{"formula": "free-standing (001) slab of polar orthorhombic (Pca21) Hf0.5Zr0.5O2 with 3 cation layers", "case": "polar axis c, Hf and Zr in alternate planes, 1×2 cell, with 1 × (O²⁻ added on the positive face and O²⁻ taken off on the negative face) per 53 Å² cell, faces named by its polarization as cut", "xc": "r2SCAN on r2SCAN+rVV10 geometries", "remark": "not checked against measurements", "energy of the parent bulk crystal relative to the bulk monoclinic (P21/c) phase [meV per cation]": 55.3}
{"formula": "CdTe", "sg": "F-43m", "case": "shifted (110) antiphase boundary, rigidly shifted along the boundary plane from the ideal structure, periodicity 30 Å", "xc": "HSE06 on r2SCAN geometries", "remark": "not checked against measurements; a shift away from the gap comes only from the repetition", "calculated BGN [eV]": 0.026, "ΔE_VBM (E_VBM minus that of the perfect crystal) [eV]": 0.086, "conduction band offset relative to the perfect crystal (positive upward) [eV]": 0.060}
{"formula": "a single Ru adatom on Ru(0001) with Pd in a quarter of its top layer", "xc": "transition-state theory on RPBE with r2SCAN+rVV10's prefactor", "remark": "not checked against measurements; the added element's arrangement is assumed", "per-path rate constant for hopping in the lowest-barrier direction at 25 °C [s⁻¹]": 2.7e-11, "per-path rate constant for hopping in the lowest-barrier direction at 100 °C [s⁻¹]": 1.3e-06, "per-path rate constant for hopping in the lowest-barrier direction at 250 °C [s⁻¹]": 0.29, "per-path rate constant for hopping in the lowest-barrier direction at 400 °C [s⁻¹]": 270}
{"formula": "gaseous WCl2Br", "case": "name: bromodichlorotungsten", "xc": "B2GP-PLYP-D3(BJ)//ωB97X-D3(BJ)", "remark": "the doublet is spin-contaminated, so the true gap may differ much", "electronic energy of the S = 1/2 state relative to the S = 3/2 state [eV]": 0.52}